α-cristobalite SiO2(101) with 4.9 single silanols per nm², etch step (*O)2(*S)SiF + H(g) → (*O)2SiHF + *S• (H• breaking the Si-S back bond, from the Si side; S in place of one of the site's O neighbours), 1.63 nm² cell / rev-vdW-DF2//r2SCAN+rVV10 (remark: r2SCAN+rVV10 missed its lab check on barriers; a lower path may exist; semilocal DFT tends to lower or remove radicals' barriers) / barrier height ΔE‡ above the adsorbed pre-reaction complex 0.22 eV / ΔETS vs. isolated reactants 0.14 eV / energy barrier for the reverse reaction 0.10 eV / overall activation energy (maximum energy increase from any state to any subsequent state) 0.22 eV